First-principles data

Task: estimate the PBEsol result for a 2D slab of bismuth telluride chloride (BiTeCl) in P6_3mc (1 layer thick) (remark: doubtful).
Answer: EA 4.17 eV

Task: estimate the PBEsol result for the (11-20) surface of AgAlSe2 in P3m1 (3.7 Å film).
Answer: EA 3.38 eV

Q: What does HSE06 give for the (100) BPSe4 surface in I-4 (film thickness 11.2 Å)?
A: The EA is 3.75 eV.

Task: estimate the optB86b-vdW result for a 2D slab of Hf2Se6Ti in P-31m (2-layer slab).
Answer: EA 5.39 eV

Q: What does HISS give for the (11-20) As2AuCs3K2 surface in R-3m (film thickness 8.9 Å)?
A: The EA is 1.88 eV.

Q: What does PBEsol give for the (010) surface of CdZnS2 in Cm (5.9 Å film)?
A: The EA is 3.90 eV.

Task: estimate the PBEsol result for the (100) Cd5SSe4 surface in I-4m2 (film thickness 6.4 Å).
Answer: EA 4.16 eV

Task: estimate the HSE06 result for the (11-20) surface of SrPtPdO6 in P312 (5.2 Å film) (remark: doubtful: this k-mesh is coarse for a metal).
Answer: EA 5.66 eV

Task: estimate the PBEsol result for a neutral I-on-V antisite in a sheet of MgVI4 (36-atom cell).
Answer: EA 4.63 eV

Q: What does HSE12s+SOC give for a 2D slab of Br6Ca2Hg in C2/m (1 layer thick)?
A: The EA is 4.43 eV.

Task: estimate the HSE06 result for the (010) Pd3Rb2S4 surface in Fddd (film thickness 5.4 Å).
Answer: EA 3.23 eV

Task: estimate the r²SCAN+rVV10 result for a 2D slab of germanium monotelluride (GeTe) in R-3m (2-layer slab).
Answer: EA 3.97 eV
Experimentally, GeTe (R3m) has an electron affinity of 4.2 eV (2e+20 carriers per cm³, from Al-Al2O3-GeTe junction, tunnelling).